Computed values

We ran GGA-PBEsol on Fe incorporated on the Pd sublattice in Mg3Pd3In intermetallic [R-3m, No. 166] (1 in 12) and found that its substitutional energy is 2.34 eV. We ran r²SCAN+rVV10 on Ni incorporated on the Ru sublattice in TaRuCu2 intermetallic [I4/mmm, No. 139] (1 in 9) and found that its substitutional energy is 0.44 eV. We ran PET-MAD-S 1.6 (machine-learned potential) on As substituting for Ge (next to 6 Pd and 3 Sc) in ScPdGe [P31m] (1 in 9) and found that its substitutional energy is -0.41 eV. We ran r²SCAN+rVV10 on Sn incorporated on the Zn sublattice (4-fold site) in zinc molybdenum oxide Zn2Mo3O8 [P63mc, No. 186] (1 in 4) (remark: doubtful: this method may have relaxed the cell to another structure than the given one) and found that its substitutional energy is 2.47 eV.